Calculated properties

Within LAK on r2SCAN geometries, an In atom (bonded to 6 O; to 5 O without the defect; 2.54 Å from the defect) at interstitial H (charge -1; as a hydroxyl; nearest metals In at 2.5 Å, In at 2.7 Å, In at 2.7 Å, In at 2.7 Å and In at 2.8 Å) in amorphous In-Ga oxide (In:Ga = 3:1) (remark: such values missed their lab check, which had only other elements; a learned potential made the glass; it may ionize in a larger cell; metals trap two of the electrons, and in HSE06 such forms are almost never as stable as charge +1) is found to have a ¹¹⁵In quadrupole coupling C_Q (eQV_zz/h) of -178 MHz. The reaction C3H8(g) → CH(CH3)2* + H* (dissociative adsorption) at two neighbouring atoms of a step's edge (bare Si and bare Si) on 4H-SiC(000-1) with bilayer-height steps and H termination away from the reaction site (2.62 nm² slab cell) was studied in rev-vdW-DF2//r2SCAN+rVV10 (remark: r2SCAN+rVV10 missed its lab check on barriers; a spin crossing wasn't calculated), where its reverse barrier equals 2.89 eV. An O atom (bonded to 3 In and 1 Zn; 3.83 Å from the defect) at an O vacancy (charge +2; the missing O was bonded to 2 In and 1 Ga; nearest metals In at 2.3 Å, In at 2.4 Å, Ga at 2.6 Å, Zn at 3.4 Å and Ga at 3.5 Å) in amorphous multicomponent oxide with In, Ga and Zn cations in a mole ratio of 3:1:2 was studied in r²SCAN (remark: not checked against measurements; a learned potential made the glass; without the cell's charged background, about 0.2 eV higher per unit of positive charge; with the core hole its sign may differ), where its O 1s binding energy shift in the initial-state approximation, relative to the O mean in the pristine film equals 0.43 eV and its initial-state O 1s core-level binding energy shift relative to the same atom in the defect-free structure equals 0.06 eV. Within HSE06 on r2SCAN+rVV10 geometries, Sc in place of Al paired with a vacancy of N at the 180° domain wall on (21-30) in wurtzite AlN (an IDB* with a kink every 2½ cells, whose step moves those kinks, charge +1, defect at (0.333, 0.667, 0) and (0.333, 0.667, 0.5) of the non-polar parent's cell, one defect per 82 Å² of wall) (remark: not checked against measurements; uncorrected for its images' field, which can attract the wall) is found to have a trapping energy of the defect at the domain wall, positive if attractive of 0.243 eV and a magnitude of the defect energy difference between the two domains of 0.199 eV. interstitial F in amorphous In-Zn-O with an In/Zn atomic ratio of 2/1 (charge -1, as a fluoride ion, with F bonded to Zn at 2.05 Å, In at 2.25 Å, Zn at 2.34 Å) was studied in r²SCAN (remark: a learned potential made the glass), where its highest harmonic vibrational frequency of the defect atoms (host fixed) equals 339 cm-1 and its Bader charge of that F equals -0.80 e. A Ga atom (neighbours O at 1.78, 1.84 and 1.87 Å; nearest metal Zn at 2.71 Å; 1.93 Å from the defect) with the most spin in its sphere at an O vacancy holding two H (charge +1; as H2; the missing O was bonded to 2 Ga and 2 Zn; nearest metals Ga at 1.9 Å, Zn at 2.4 Å, Zn at 3.0 Å, Zn at 3.0 Å and Ga at 3.1 Å) in amorphous oxide of Ga and Zn in the atomic ratio 1:1 was studied in r²SCAN (remark: not checked against measurements; a learned potential made the glass; this method's Ga and In couplings were 30 to 70% too small in two measured radicals; the isotropic part lacks core polarization; this form is never the stable one in HSE06), where its ⁶⁹Ga isotropic hyperfine coupling constant equals 1327 MHz, its principal ⁶⁹Ga hyperfine coupling constant of smallest magnitude equals 1269 MHz, its intermediate-magnitude principal value of the ⁶⁹Ga hyperfine tensor equals 1275 MHz and its gallium-69 principal hyperfine parameter A of largest magnitude equals 1436 MHz. The reaction HfCl4 → HfCl3* + Cl* at a full inhibitor layer of methanethiol (bound by MeSH → CH3S* + ½ H2; 8.1 per nm²) on bare W(110) (1.48 nm² cell) was studied in optB88-vdW//r2SCAN+rVV10 (remark: not checked against measurements; a product has no bond to the surface, and might desorb; other bonds change too; the inhibitors move aside, over an unknown barrier), where its reaction energy before product desorption, relative to the separated reactants equals -0.81 eV. Within DD-PBE0 on HSE06 geometries, C on Si's site next to interstitial F in diamond cubic Si (Fd-3m) (charge 0, spin 1/2, about Cs symmetry, nucleus: F with 2 Si at 1.75 to 1.83 Å, part of the defect, 1.83 Å from the atom with the most spin) (remark: this charge is never the stable one; probably depends on the cell's size) is found to have a Voronoi atomic spin population ρ of 0.018 electrons.